When one N atom replacing one O atom in amorphous Ga-Zn oxide (Ga:Zn atomic ratio 1:5) (mean over 4 sites with 1 Ga + 3 Zn around the replaced O) is calculated with HSE06 (remark: a learned potential made the glass; not checked against measurements, and a related check on crystals missed), the ε(+1/-1) − Ev is 1.34 eV.